SrCuTiH6 (space group F-43m, no. 216) | GGA-PBEsol | lattice parameter along the a axis: 7.401 Å
Cs2TlMnCl6 (space group Fm-3m) | r²SCAN | formation energy per atom: -1.76 eV per atom
Zr2IrNi3Si4 (space group P-4m2, no. 115) | r²SCAN | density of states within about 0.4 eV of the Fermi energy: 0.384 states/eV per atom
BaFeTeO6 (space group P312, no. 149), neutral O vacancy (V(O)), 27-atom simulation cell, with respect to the elemental phases | r²SCAN+rVV10 | E_form: 1.40 eV
SrZn3Ga2 (space group P6/mmm, no. 191), neutral interstitial O atom (O(i)), simulation box of 36 atoms | GGA-PBEsol | density of states within about 0.4 eV of the Fermi energy: 0.326 states/eV per atom
CsLuTe2(11-20) (space group P63/mmc, no. 194), 8.8-Å-thick slab | PET-OMat-S (machine-learned potential) | surface energy per unit area: 0.28 J/m^2
Ta2WTiC4(100) (space group I-4m2, no. 119), 6.6-Å-thick slab | r²SCAN | surface energy per unit area: 1.61 J/m^2
LaRh2P2 (space group Cmme, no. 67), Y dopant on a La site (Y(La)), 1 in every 6 substituted | r²SCAN | lattice parameter along the a axis: 5.919 Å | b-axis length: 5.922 Å | unit cell dimension c: 9.577 Å | average bond length at the dopant site (17 nearest neighbors): 3.173 Å | lattice volume change on a per-atom basis: -1.027 %